According to DFT-PBEsol, Al7Co2Ru2 (C2/m) has an average volume per atom of 13.8 A^3/atom.